Task: estimate the binary-encounter-Bethe (BEB) theory on Hartree-Fock orbitals with an ωB97M-V threshold result for gaseous BH2(SiH3) (name: (silyl)borane) (remark: not checked against measurements).
Answer: total electron-impact ionization cross section at 100 eV 6.71 Å², total electron-impact ionization cross section at 200 eV 4.98 Å², total electron-impact ionization cross section at 500 eV 2.77 Å² and total electron-impact ionization cross section at 1000 eV 1.65 Å²